We ran hybrid DFT (HSE06) on the (100) surface of WRh2Cu [I4/mmm] (3.9 Å film) (remark: doubtful: it includes the strain energy of another functional's geometry) and found that its surface energy is 2.55 J/m².
We ran r²SCAN+D3(BJ) on a sheet of Hf2SnS4Se2 [Cm] (2 layers) (remark: doubtful) and found that its electron affinity is 5.37 eV.
We ran DFT (LDA) on Na-site Li in cesium rubidium sodium sulfide (CsRbNa$_{2}$S$_{2}$) [P4mm, #99] (substitution level 1/8) (remark: doubtful: it includes the strain energy of another functional's geometry) and found that its substitution energy is -0.25 eV.
We ran r²SCAN-L on a neutral Al-on-Rh antisite in intermetallic Ca$_{2}$RhAl$_{3}$ [P6$_{3}$/mmc, #194] (supercell size: 36 atoms) and found that its density of states within about 0.4 eV of the Fermi level is 0.458 states/eV per atom.
We ran hybrid DFT (HSE06) on a (010) film of Ni2GaP (about 8 Å thick (on the ordered crystal's own axes)) and found that its calculated band gap is 0.00 eV.
When a (100) slab of strontium iron rhodium arsenide (SrFeRhAs$_{2}$) [I$\bar{4}$m2, #119] (6.0 Å slab) is calculated with r²SCAN+rVV10, the magnetic moment is 0.49 μB per atom.
When Ca4H7F [P-43m] is calculated with DFT (r2SCAN), the electron effective mass is 0.61 electron masses.
Experiment gives undoped ZnSe (zincblende, F-43m) a band gap of 2.82 eV (0 K). We ran hybrid DFT (HSE06) on Zn-site Ge in cubic ZnSe (substitution level 1/16) and found that its calculated widest gap near the Fermi level is 1.501 eV and its calculated gap between filled and empty levels is 1.501 eV.
When Ba$_{3}$SrPd$_{2}$Ag$_{6}$Ga$_{8}$ [Fmm2, #42] is calculated with DFT (r2SCAN), the density of states within about 0.4 eV of the Fermi level is 0.518 states/eV per atom.
When In-site Ga (6-fold site) in indium sulfide (In$_{3}$S$_{4}$) [I4$_{1}$/amd, #141] (substitution level 1/12) is calculated with PBEsol+D3(BJ) (remark: doubtful: it includes the strain energy of another functional's geometry), the substitution energy is -0.04 eV.
We ran DFT-PBEsol on a neutral Sn-on-Ge antisite in Sn7Ge2Si7 [P2] (32-atom cell) and found that its density of states within about 0.4 eV of the Fermi level is 0.067 states/eV per atom.
When Mo-site vanadium (site 2 of 2) in beta-MgMoO$_{4}$ (substitution level 1/4) is calculated with WC (remark: doubtful: it includes the strain energy of another functional's geometry), the substitution energy is 0.67 eV.
We ran hybrid DFT (HSE06) on a (110) slab of rubidium gold carbide (RbAuC$_{2}$) [P4/mmm, #123] (9.5 Å slab) and found that its calculated band gap is 3.00 eV.
We ran hybrid DFT (HSE06) on the (001) surface of CaCo4Sn6 [I-42m] (9.3 Å film) and found that its density of states within about 0.2 eV of the Fermi level is 0.278 states/eV per atom.
We ran DFT-PBEsol on intermetallic In$_{2}$ScAg$_{2}$Pd [I4/mmm, #139] and found that its volume is 18.7 Å³ per atom.
We ran DFT-PBEsol on an intermetallic Pd$_{6}$AuIn$_{8}$(10$\bar{1}$1) slab [R$\bar{3}$, #148] (12.5 Å slab) and found that its density of states within about 0.2 eV of the Fermi level is 0.469 states/eV per atom.